Calculated properties

Compound & Symmetry & Case & Theory & Remark & Result \\
\hline
argutite (germanium oxide) & - & substitutional Mo impurity at the Ge site, charge 0, spin 1, about D2h symmetry, nucleus: Ge with 6 O at 1.86 to 1.92 Å, 2.92 Å from the atom with the most spin, mean of 2 alike & DD-PBE0 on HSE06 geometries & - & C$_{Q}$(⁷³Ge) -22.3 MHz; integrated spin magnetization in the atom's Voronoi volume 0.013 electrons \\
diamond (carbon) & - & S substitutional paired with a S substitutional, charge +1, spin 1/2, about C2h symmetry, nucleus: S with 3 C at 1.67 to 1.73 Å and 1 S at 1.70 Å, part of the defect and with the most spin, mean of 2 alike & r2SCAN on HSE06 geometries & the isotropic part lacks core polarization & isotropic ³³S hyperfine constant -5.59 MHz; ³³S axial hyperfine coupling constant b (where A∥ = a + 2b) 8.25 MHz \\
[Bi(C$_{2}$H$_{5}$NO$_{2}$)(OH)(H$_{2}$O)$_{3}$]²⁺(aq) ⇌ [Bi(C$_{2}$H$_{4}$NO$_{2}$)(OH)(H$_{2}$O)$_{3}$]⁺(aq) + H⁺(aq) & - & ligand, in any protonation state: glycinate & ωB97M-V/SMD//B3LYP-D4 with no outer waters and a literature proton hydration energy & this method missed its lab check; the method's mean absolute error on like measurements is 4.1 log units & pK_a at 25 °C -0.9; standard reaction Gibbs energy at 25 °C -4.9 kJ/mol \\
hydroxylated monoclinic HfO$_{2}$($\bar{1}$11), with 2.3 terminal OH and 2.3 bridging OH per nm² & - & reaction O-InMe2* + H2O → O-InMe(OH)* + CH4 (co-reactant's ligand exchange; following O-H* + InMe3 → O-InMe2* + CH4; the grafted In is bonded to one O and one OH of the surface), in-plane supercell area of 1.31 nm² & transition-state theory on rev-vdW-DF2//r2SCAN+rVV10 & r2SCAN+rVV10 missed its lab check on barriers; a higher saddle may lie on the way; a lower path may exist; the barrier may be largely the molecule's release from another site & base-10 logarithm of the forward reaction rate (s⁻¹ per vacant site) for the gaseous reactant at 1 Torr and 300 °C 2.7; base-10 logarithm of the forward reaction rate (s⁻¹ per vacant site) for the gaseous reactant at 1 Torr and 400 °C 2.5; log10 surface reaction rate constant (s⁻¹, from the adsorbed state, 100 °C) -2.2; log10 surface reaction rate constant (s⁻¹, from the adsorbed state, 200 °C) 0.8; log10 surface reaction rate constant (s⁻¹, from the adsorbed state, 300 °C) 2.8; log10 surface reaction rate constant (s⁻¹, from the adsorbed state, 400 °C) 4.2 \\
H$_{2}$(ads) → 2 H(ads) on the Ru(0001) surface with a preadsorbed hfac coverage of 1.9 nm⁻² & - & 1.59 nm² cell, hfac: hexafluoroacetylacetonate & r2SCAN+rVV10//rev-vdW-DF2 & not checked against measurements & Δ$_{r}$E for separately adsorbed species -0.84 eV \\
the gas-phase abstraction Cu(Me-amd) + OH → Cu(CH3NC(CH2)NCH3) + H2O & - & Me-amd: N,N'-dimethylacetamidinate & transition-state theory with Eckart tunneling on ωB97M-V//ωB97X-D3(BJ) & not checked against measurements; in ωB97M-V at 300 °C it's limited by collisions, so only an upper bound; overstated, as the saddle lies below the reactants; the pair may be trapped as a complex & log10 rate constant (cm3 molecule-1 s-1, 100 °C, high-P limit) -9.2; log10 rate constant (cm3 molecule-1 s-1, 200 °C, high-P limit) -9.2; log10 rate constant (cm3 molecule-1 s-1, 300 °C, high-P limit) -9.3; log10 rate constant (cm3 molecule-1 s-1, 400 °C, high-P limit) -9.7 \\
a-GaZnO (Ga:Zn = 2:1) & - & Zn atom (bonded to 3 O; to 4 O without the defect; 2.14 Å from the defect) at an O vacancy with two H 3.4 and 5.8 Å away (charge +2; as one H on metal and a hydroxyl; the missing O was bonded to 2 Ga and 1 Zn; the metals nearest to the vacant site are Ga at 1.7 Å, Ga at 2.0 Å, Zn at 2.2 Å, Ga at 3.3 Å and Zn at 3.4 Å) & HSE06 on r2SCAN geometries & such values missed their lab check; a learned potential made the glass; includes a lasting rearrangement of the glass & ⁶⁷Zn quadrupole coupling constant (C_Q) 52.0 MHz \\
Al(N(CH3)2)F2 adsorbed on Al-terminated D023-ZrAl3(110) & - & - & r2SCAN+rVV10//rev-vdW-DF2 & the same calculation in rev-vdW-DF2 missed its lab check & adsorbate binding energy (negative = attractive) -2.92 eV; formation energy (reference states: Al(s), CH$_{4}$(g), NH$_{3}$(g), HF(g), H$_{2}$(g)) -3.71 eV \\
the reaction Si2Cl6* → SiCl2SiCl3* + Cl* on Ni/Si-terminated NiSi(111) precovered with 1.9 dmap per nm² & - & 1.54 nm² cell, dmap: 1-dimethylamino-2-propoxide & rev-vdW-DF2 & the layer has a lower arrangement that the search missed; the saddle is mainly another motion than the bond's breaking & Si–Cl distance in the transition state, breaking bond 2.10 Å; magnitude of the imaginary frequency at the transition state in the rigid-slab approximation 72 cm-1; net adsorbate charge at the transition state from Bader analysis -0.40 e; ZPVE correction to the forward barrier height -0.02 eV \\
amorphous In-Ga-Zn oxide (In:Ga:Zn = 1:4:1) & - & Ga atom (bonded to 4 O; 3.75 Å from the defect) at an O vacancy holding one H (charge +1; as H on metal; the missing O was bonded to 1 In, 2 Ga and 1 Zn; nearest metals Ga at 1.8 Å, In at 2.3 Å, Ga at 2.8 Å, Zn at 2.9 Å and Zn at 3.2 Å) & HSE06 on r2SCAN geometries & such values missed their lab check; a learned potential made the glass & NQCC C_Q for Ga-71 -5.6 MHz \\
hydrogenated amorphous silicon carbide (SiC:H) with 42% H (modelled as Si40C44H60) & - & reaction Si-Si + CH3OH → Si-OCH3 + H-Si of one molecule with one Si-Si bond, at one 2.38 Å bond picked as typical, with the attacked Si bonded to 3 C and 1 Si, and the leaving Si to 3 C and 1 Si at angles of 97°, 109° and 115° to the bond & r2SCAN on r2SCAN+rVV10 geometries & not checked against measurements; the glass is a bond-switching model & reactant complex energy with respect to the isolated molecule and the empty glass -0.29 eV \\
pristine Ti(0001) & - & ordered monolayer of the phosphonic acid C8H19O3P (R-PO(OH)2 → RPO3H* + ½ H2, R = octyl), 4.49 × 10¹⁴ molecules/cm², 1 per cell & BEEF-vdW on rev-vdW-DF2 geometries & not checked against measurements; r2SCAN+rVV10's magnetism here may be an artefact & work function of the unfunctionalized surface 4.54 eV \\
Ir(111), with a quarter layer of O in fcc hollows (2×2) & - & gain peak (mostly the Ir-H stretch of IrH bonded to 9 Ir) in the infrared difference spectrum (after less before, reacting groups only, field normal to the surface, 20 cm-1 line width) of the step Pt(MeCp)Me3 → C9H15Pt* + H* (Pt(MeCp)Me3 dissociates at a C-H bond of the ring's methyl), in-plane cell area of 1.0 nm² & r2SCAN+rVV10 & not checked against measurements; the product may have lower forms & IR intensity gained per cell (single-line equivalent at equal height) 1.0 km/mol \\
rhombohedral perovskite lanthanum aluminum oxide & - & substitutional Mg impurity at the Al site, using elemental reference phases for the atomic chemical potentials & rev-vdW-DF2 with HSE06 band edges & not checked against measurements & midgap formation energy 1.80 eV; stable charge state q at midgap E$_{F}$ -1 e \\
non-crystalline In–Ga–Zn oxide with [In]:[Ga]:[Zn] = 2:1:3 & - & In atom (bonded to 5 O at 2.05 to 2.20 Å), no defects, quench #5 & LAK on r2SCAN geometries & such values missed their lab check, which had only other elements; a learned potential made the glass & ¹¹⁵In nuclear quadrupole coupling constant (C_Q) 159 MHz \\
hexagonal TaN (tantalum mononitride) & P$\bar{6}$2m & ε phase, uniaxial tension along [10$\bar{1}$0], other stresses relaxed & r2SCAN & - & relative change in volume ΔV/V$_{0}$ under 1% tensile strain 0.5 %; relative change in volume ΔV/V$_{0}$ under 2.5% tensile strain 1.3 %; relative change in volume ΔV/V$_{0}$ under 5% tensile strain 2.5 %; relative change in volume ΔV/V$_{0}$ under 7.5% tensile strain 3.7 %; relative change in volume ΔV/V$_{0}$ under 10% tensile strain 4.9 %; relative change in volume ΔV/V$_{0}$ under 12.5% tensile strain 5.9 % \\
bare Ag(111) surface & - & band of the rock of CH3 bonded to N (the highest in wavenumber of 3 such; one mode per cell) at the reacting site after the step SiMe3(NMe2) → SiMe3* + NMe2*, in-plane cell area of 1.2 nm² & PBEsol & such values missed their lab check in r2SCAN+rVV10; the product may have lower forms & harmonic normal-mode frequency 1153 cm-1 \\
α-AlF3(01-12) with one added AlF3 unit & - & reaction Al(THF)* + THF(g) → Al(THF)2* at the added Al atom (originally bonded to 5 F), 1.92 nm² cell & RPBE//r2SCAN+rVV10 & not checked against measurements; a state may be metastable & reaction energy of the ligand's uptake -0.82 eV \\
Si0.5Ge0.5(100)-(2×1), with one H on each dimer atom & - & band of the symmetric C-H stretch of CH3 bonded to N (2 modes per cell) at the reacting site after the step Si-H* + Hf(NEtMe)4 → Si-Hf(NEtMe)3* + HNEtMe, 1.2 nm² cell & PBEsol & not checked against measurements; one random arrangement of the alloy; the product may have lower forms; rough, from few k-points & infrared intensity per cell, sum of the two in-plane polarizations 61 km/mol \\
zinc-blende InP & F-43m & Au on In's site, in its lowest form at each charge & HSE06 & - & change in charged-state formation energy at E$_{F}$ = VBM, q = -1, hydrostatic ΔV/V = -1.5% -54 meV; change in charged-state formation energy at E$_{F}$ = VBM, q = -1, hydrostatic ΔV/V = +1.5% 51 meV; strain-induced change in formation energy of the defect in charge state -1 with the Fermi level at the valence band maximum, most favourable orientation, (001) biaxial strain of -2% -221 meV; strain-induced change in formation energy of the defect in charge state -1 with the Fermi level at the valence band maximum, most favourable orientation, (001) biaxial strain of +2% -198 meV; formation energy at -1% strain under [110] uniaxial stress relative to the unstrained crystal, charge state -1, energetically most favourable orientation, Fermi level at the valence band maximum -108 meV; formation energy at +1% strain under [110] uniaxial stress relative to the unstrained crystal, charge state -1, energetically most favourable orientation, Fermi level at the valence band maximum -50 meV \\
Cl-covered Ta(110) at a coverage of 9.8 Cl atoms/nm², starting from the clean surface & - & surface area of 0.92 nm² per cell & rev-vdW-DF2//r2SCAN+rVV10 & r2SCAN+rVV10 missed its lab check on level shifts & electronic work function 4.15 eV; change in work function from the unmodified surface -0.79 eV \\
trigonal V$_{2}$N (divanadium nitride) & P$\bar{3}$1m & substitutional Pt impurity at the vanadium site, chemical potentials bounded by the elemental phases or spontaneous vacancy formation, competing compounds not considered & optB86b-vdW on r2SCAN geometries & not checked against measurements & Pt impurity formation energy in the V-rich limit, referenced to bulk Pt 3.11 eV; Pt impurity formation energy in the N-rich limit, referenced to bulk Pt 1.47 eV \\
bixbyite In2O3 & Ia-3 & Ga on In's site next to a vacancy of In, on the In site with 6 O neighbours at a mean 2.19 Å and the In site with 6 O neighbours at a mean 2.19 Å, net spin 1 μB at charge -2 and 0 μB at charge -3, in a metastable form at charge -3 & HISS & one charge is never the lowest (negative U); the host also self-traps holes; such barriers missed their lab check, and real ones can be far lower & hole capture barrier from Marcus theory (initial charge state -3) 0.24 eV \\
theta-aluminium oxide & - & substitutional N impurity at the O site paired with a substitutional N impurity at the O site, charge -1, spin 1/2, on the O site with 3 Al at a mean 1.79 Å and the O site with 3 Al at a mean 1.79 Å, about C2h symmetry, nucleus: O with 3 Al at 1.78 to 1.87 Å, 2.92 Å from the atom with the most spin, mean of 4 alike & PBEsol on HSE06 geometries & this charge is never the stable one & ¹⁷O isotropic hyperfine coupling constant -2.47 MHz; A$_{dip}$(¹⁷O) (A∥ = A$_{iso}$ + 2A_dip) -1.28 MHz; quadrupolar coupling constant χ of oxygen-17 2.77 MHz; integrated spin magnetization in the atom's Voronoi volume 0.007 electrons \\
the aqueous oxidation of the Si-Si bond of SiH2(NH2)-SiH3 (a cluster model of silicon-rich nitride) by peracetic acid & - & 3 further explicit waters, etchant at 1 mol/L, multistep oxidation & ωB97M-V/SMD//B3LYP-D4 & this method missed its lab check; probably overstates the barrier, as another protonated group would leave first & contribution of the gas-phase electronic energy to Δ‡G at T = 25 °C 24.8 kJ/mol; continuum solvation term of the activation Gibbs energy ΔG‡ at 25 °C 23.4 kJ/mol; ΔZPVE term in ΔG‡ (25 °C) -3.7 kJ/mol; thermal enthalpy term in the activation free energy at 25 °C -0.6 kJ/mol; −TΔS‡ at 25 °C 1.2 kJ/mol \\
amorphous form of Ga$_{2}$O$_{3}$ & - & Ga atom (neighbours O at 1.84, 1.87, 1.95 and 2.31 Å; H at 1.67 Å; nearest metal Ga at 3.15 Å; 1.67 Å from the defect) at an O vacancy holding one H (charge +1; as H on metal; the missing O was bonded to 3 Ga; nearest metals Ga at 1.7 Å, Ga at 2.1 Å, Ga at 2.3 Å, Ga at 3.3 Å and Ga at 3.3 Å) & r2SCAN & such values missed their lab check; a learned potential made the glass & NQCC C_Q for Ga-71 -21.7 MHz; EFG asymmetry parameter η 0.32 \\
zinc-blende ZnSe & F-43m & Ge on Zn's site, in its lowest form at each charge & HSE06 & not checked against measurements & (2+/1+) thermodynamic transition level above the valence band edge 1.11 eV; pressure coefficient of the (+2/+1) transition level relative to the valence band maximum 0 meV/GPa; pressure coefficient of E$_{C}$ − ε(+2/+1) 72 meV/GPa \\
perovskite CaTiO$_{3}$ with 1 V_Ca + 1 V_O per 8 f.u. & - & lowest-energy configuration found, zero stress, space group Pm, pseudocubic axes with a ≤ b ≤ c & LDA & the same calculation in r2SCAN+rVV10 missed its lab check; the perovskite cell's tilts and polarity may come from its cation order; functionals give different space groups; the cell is polar, so this may be a frozen ferroelectric's response & soft-mode fraction of the ionic dielectric tensor component ε$_{ion}$,bb 0.19 \\
diamond cubic Si & Fd-3m & Se on Si's site next to interstitial H, charge 0, spin 1/2, about C3v symmetry, nucleus: Si with 4 Si at 2.35 to 2.36 Å, 3.76 Å from the atom with the most spin, mean of 6 alike & r2SCAN on HSE06 geometries & the cell is far too small for this state; the isotropic part lacks core polarization & ²⁹Si Fermi contact term -20.3 MHz; anisotropic part b of the silicon-29 hyperfine interaction (where A∥ = a + 2b) -1.03 MHz \\
α-cristobalite SiO2(101) with 4.9 single silanols per nm² & - & band of the bend of OH bonded to Si (mixed with the Si-O stretch of OH bonded to Si; motion of the slab's own bonds; 3 modes per cell) at the reacting site before the step O-H* + Hf(OiPr)4 → O-Hf(OiPr)3* + iPrOH, 1.6 nm² cell & r2SCAN+rVV10 & - & relative weight of the specified vibration in the band 60 % \\
cubic ordered AlSb$_{0.75}$As$_{0.25}$ & P$\bar{4}$3m & Ti interstitial defect, chemically ordered alloy & r2SCAN+rVV10 with HSE06 band edges & a lower state may be missing; a further charge may be stable & maximum stable charge state, q$_{max}$ 2 e; q$_{min}$ (lowest stable charge state) 0.00 e \\
SiH$_{3}$CH$_{3}$(ads) → CH$_{3}$(ads) + SiH$_{3}$(ads) on Si-terminated WSi$_{2}$(112) (tetragonal phase) precovered with 18.5×10¹⁴ W atoms/cm² & - & in-plane cell area 1.24 nm² & harmonic transition-state theory on r2SCAN+rVV10//rev-vdW-DF2 & the same calculation in rev-vdW-DF2 missed its lab check on clean surfaces' barriers; an adsorbed state may be short-lived; the layer is metastable; only an estimate, as no saddle converged; further bonds break past the saddle & log₁₀(k_−1/s⁻¹), reverse step, per site with θ = 1 for each reacting adsorbate, T = 300 °C 2.9 \\